{"compound": "amorphous indium tin oxide (In:Sn = 5:1 in atomic ratio) with interstitial hydrogen", "system": "In–H–In bridge in charge state -1, bonds of 1.87 and 1.94 Å, min. H···O separation 2.56 Å", "method": "r²SCAN", "remark": "a learned potential made the glass; this method's wavenumbers just missed their lab check", "frequency of the highest harmonic H mode [cm-1]": 1574, "Bader net charge on hydrogen [e]": -0.48}